First-principles data

With DFT (PBE), we obtain for Al2NP (P3m1) a bulk modulus of 109 GPa.

With MACE-MPA-0 (machine-learned potential), we obtain for C4ScTi3 (Cmmm) a bulk modulus of 219 GPa.

Calculations on Ga2BP3 (Cc) with PET-OMAD-S (machine-learned potential) yield a bulk modulus of 100 GPa.

Calculations on CsCl-type rhodium aluminide with MACE-MPA-0 (machine-learned potential) yield a bulk modulus of 204 GPa.